{"compound": "Y atom inserted into amorphous SiO2", "system": "charge q = +2, EF − E_VBM = Eg/2, mean of the per-cell minimum-energy sites", "method": "r2SCAN+rVV10 on r2SCAN geometries", "remark": "not checked against measurements; a learned potential made the glass; charge or spin leaves the guest in some cells", "solution energy referenced to bulk Y [eV]": -0.58, "solution energy (atomic Y reference) [eV]": -4.91}
{"compound": "rock salt hafnium carbide", "space_group": "Fm-3m, no. 225", "method": "RPBE + Boltzmann transport with electron-phonon scattering", "remark": "the same calculation in r2SCAN missed its lab check", "electron-phonon resistivity ρe-ph at T = 295 K [μΩ-cm]": 14.0, "electron mean free path λ at 295 K, from the ρλ product and the phonon-limited resistivity [nm]": 19.5}